H-covered Si(111) surface, apart from the reacting sites, reaction SiH2Cl2(g) → SiHCl2* + H* (dissociative adsorption) at two neighbouring top atoms (bare Si and bare Si), A = 1.15 nm² per surface cell by transition-state theory on HSE06-D3(BJ)//r2SCAN+rVV10 (remark: r2SCAN+rVV10 missed its lab check on barriers) → log10 of the rate of crossing the barrier in s⁻¹ (from the gas at 1 Torr, per free site, 400 °C) 4.3, log10 of the rate of crossing the barrier in s⁻¹ (from the gas at 1 Torr, per free site, 600 °C) 3.8, log10 of the rate of crossing the barrier in s⁻¹ (from the gas at 1 Torr, per free site, 800 °C) 3.6, log10 of the rate of crossing the barrier in s⁻¹ (from the gas at 1 Torr, per free site, 1000 °C) 3.4, log10 of the rate constant of crossing the barrier in s⁻¹ (from the adsorbed state, 400 °C) 11.7, log10 of the rate constant of crossing the barrier in s⁻¹ (from the adsorbed state, 600 °C) 11.8
amorphous InGaZnO4, O atom (neighbours In at 2.05 Å (which has 5 O), In at 2.09 Å (6 O), In at 2.16 Å (6 O); 2.6 Å from the defect) at interstitial H (charge -1; as H on metal; nearest metals In at 1.7 Å, Ga at 2.4 Å, In at 2.6 Å, In at 3.1 Å and In at 3.2 Å) by LAK ΔSCF on r2SCAN geometries (remark: not checked against measurements; a learned potential made the glass; usually not the lowest form at this charge; without the cell's charged background, about 0.2 eV higher per unit of positive charge) → core-level O 1s binding-energy shift (relative to its element's mean in the defect-free film) -0.56 eV